HSE06 run on Cu4GaTe5 (space group Cm), neutral Ga-on-Cu antisite (site 1 of 4), 30-atom cell, from the pure elements (remark: doubtful: it includes the strain energy of another functional's geometry) finished: defect formation enthalpy ΔH_f = -1.15 eV
PBEsol run on Au₃PdMn₂ (space group Cmmm), neutral gold vacancy (VAu) (next to 4 Au, 6 Mn and 2 Pd), pure-element reservoirs, 36-atom supercell finished: defect formation enthalpy ΔH_f = 1.45 eV
LDA run on In3Al5P8 (space group R3m), neutral Al interstitial, 48-atom cell, from the pure elements (remark: doubtful: it includes the strain energy of another functional's geometry) finished: defect formation enthalpy ΔH_f = 2.67 eV
LDA run on HfRuSb (space group F-43m), neutral Hf vacancy, 24-atom cell, from the pure elements (remark: doubtful: it includes the strain energy of another functional's geometry) finished: defect formation enthalpy ΔH_f = 3.27 eV
PBEsol run on VSiSb (space group P4/nmm), neutral Si-on-Sb antisite, 24-atom cell, from the pure elements finished: defect formation enthalpy ΔH_f = 0.05 eV
r2SCAN+rVV10 run on La2CoNiN (space group P4/mmm), neutral H interstitial, 30-atom cell, from the pure elements (remark: doubtful: the cells may differ in a second way, such as a distortion that only some of them made, so their differences needn't come from the stated change) finished: defect formation enthalpy ΔH_f = -0.57 eV
MS0 run on ZnCuTi₆ (space group P4/mmm), neutral titanium-on-copper antisite (TiCu), pure-element reservoirs, 32-atom supercell (remark: doubtful: it includes the strain energy of another functional's geometry) finished: defect formation enthalpy ΔH_f = 0.56 eV
optB88-vdW run on MnTlSbI₆ (space group P312), neutral iodine vacancy (VI), pure-element reservoirs, 27-atom supercell (remark: doubtful: it includes the strain energy of another functional's geometry) finished: defect formation enthalpy ΔH_f = 2.33 eV
SCAN+rVV10 run on NaAcTe2 (space group R-3m), neutral Na vacancy, 28-atom cell, from the pure elements (remark: doubtful: it includes the strain energy of another functional's geometry) finished: defect formation enthalpy ΔH_f = 3.22 eV
HSE06 run on W2Ru3Ir3 (space group Pm), neutral Ir vacancy (site 2 of 3), 32-atom cell, from the pure elements (remark: doubtful: it includes the strain energy of another functional's geometry) finished: defect formation enthalpy ΔH_f = 4.37 eV
r2SCAN run on BiAu₅Mg (space group P4/mmm), neutral gold-on-bismuth antisite (AuBi), pure-element reservoirs, 28-atom supercell finished: defect formation enthalpy ΔH_f = 0.27 eV
optB88-vdW run on Y2Pd3RhGe4 (space group P-4m2), neutral Pd vacancy (5-fold site), 40-atom cell, from the pure elements (remark: doubtful: it includes the strain energy of another functional's geometry) finished: defect formation enthalpy ΔH_f = 1.08 eV
WC run on GaSc₂Y₃N₆ (space group Cm), neutral scandium-on-yttrium antisite (ScY) (site 2 of 3), pure-element reservoirs, 36-atom supercell (remark: doubtful: it includes the strain energy of another functional's geometry) finished: defect formation enthalpy ΔH_f = -0.13 eV
SCAN+rVV10 run on AlPSe₃ (space group C2/m), neutral selenium vacancy (VSe) (next to 2 Al and 1 P), pure-element reservoirs, 30-atom supercell (remark: doubtful: it includes the strain energy of another functional's geometry) finished: defect formation enthalpy ΔH_f = 1.96 eV
r2SCAN run on InCuPd₂ (space group P4/mmm), neutral copper vacancy (VCu), pure-element reservoirs, 32-atom supercell finished: defect formation enthalpy ΔH_f = 0.84 eV
MS-PBEl run on MgHfTi2O7 (space group C2), neutral O vacancy (site 3 of 4), 33-atom cell, from the pure elements (remark: doubtful: it includes the strain energy of another functional's geometry) finished: defect formation enthalpy ΔH_f = 5.63 eV
MS-B86bl run on W3MoN4 (space group Pmn21), neutral Mo vacancy, 32-atom cell, from the pure elements (remark: doubtful: it includes the strain energy of another functional's geometry) finished: defect formation enthalpy ΔH_f = -2.28 eV
r2SCAN run on Y8GeAs4S3 (space group R-3m), neutral B interstitial, 32-atom cell, from the pure elements finished: defect formation enthalpy ΔH_f = 2.67 eV
r2SCAN+D3(BJ) run on Pt₃SnS₄Se₄ (space group P3m1), neutral tin-on-platinum antisite (SnPt) (site 2 of 3), pure-element reservoirs, 36-atom supercell finished: defect formation enthalpy ΔH_f = -0.04 eV
PBEsol run on Ca₆Ge₂O (space group P2₁/c), neutral calcium vacancy (VCa) (site 2 of 3), pure-element reservoirs, 36-atom supercell finished: defect formation enthalpy ΔH_f = 1.42 eV
LDA run on AlGa₅N₅As (space group P3m1), neutral arsenic vacancy (VAs), pure-element reservoirs, 48-atom supercell (remark: doubtful: it includes the strain energy of another functional's geometry) finished: defect formation enthalpy ΔH_f = -0.78 eV
r2SCAN+D3(BJ)-ATM run on La₄CSe₃ (space group P2/c), neutral selenium-on-carbon antisite (SeC), pure-element reservoirs, 32-atom supercell (remark: doubtful: it includes the strain energy of another functional's geometry) finished: defect formation enthalpy ΔH_f = -3.86 eV
PBEsol run on Cu₉Pd₂Pt (space group P4/mmm), neutral copper vacancy (VCu) (site 4 of 4), pure-element reservoirs, 48-atom supercell finished: defect formation enthalpy ΔH_f = 1.47 eV
r2SCAN run on Cu₄Ni₃Co (space group Cmm2), neutral copper vacancy (VCu) (site 3 of 3), pure-element reservoirs, 32-atom supercell (remark: doubtful) finished: defect formation enthalpy ΔH_f = 1.44 eV